DFT results

Crystal	System	Method	Remark	net Ir growth per cycle at 400 °C [atoms/nm²]
thermal ALD of Ir on Ir(211) from Ir(acetylacetonate)(CO)2, followed by HCOOH	doses: 10 Pa for 2 s then 100 Pa for 10 s, with 5 s purges, acac: acetylacetonate	a mean-field microkinetic model on rev-vdW-DF2 (worse than guessing on published processes)	this model missed its lab check; every site acts as a step edge in the model; the precursor already loosens a ligand as it lands; the model has no sink for the precursor's carbon, so any that stays limits growth; self-limited growth	4.8